DFT results

orthorhombic CuBiTeSe in Pmc2₁, (010)-oriented surface, 13.1 Å thick layer | PET-OMAD-S (machine-learned potential) | surface energy σ: 0.3 J m-2